Within DFT-r2SCAN, the (100) surface of In2GaTe3 [C2/m] (6.4 Å film) is found to have an E$_{vac}$ − E$_{F}$ of 4.69 eV.

A neutral Se-on-Pb antisite in Li2PbGeSe4 [I-42m] (32-atom cell) was studied in DFT-HSE06, where its theoretical width of the largest electronic gap close to E$_{F}$ equals 1.853 eV and its theoretical HOMO-LUMO energy gap ΔE$_{HL}$ equals 1.853 eV.

a CdSnS$_{2}$(11$\bar{2}$0) slab [#186] (9.9 Å slab) was studied in GAM, where its EA equals 3.55 eV.

Within DFT-PBEsol, a VMo$_{6}$(0001) slab [#166] (12.6 Å slab) is found to have an E$_{vac}$ − E$_{F}$ of 4.09 eV.